Calculated properties

- NbV₃O₁₀ (P4̄m2), (102) surface plane, O-terminated, with O (out of VO₃), a half-occupied layer of O, NbO₂ (out of NbO₃), V (out of VO) and O beneath, from the bulk band edges: r2SCAN+rVV10 ionization potential 8.45 eV
- barytocalcite Ba₀.₅Ca₀.₅CO₃, (001) surface plane, O-terminated, with C beneath, from the bulk band edges: hybrid DFT (HSE06) ionization potential 7.71 eV
- CaMg₅Se₆ (C2/m), (111̄) surface plane, Se-terminated, with 2 Mg beneath, from the bulk band edges: DFT (r2SCAN) ionization potential 6.36 eV
- LiMn₂O₄ (C2/m), (100) surface plane, Mn₂O₄-terminated, with Li beneath, from the bulk band edges: r2SCAN+U ionization potential 6.39 eV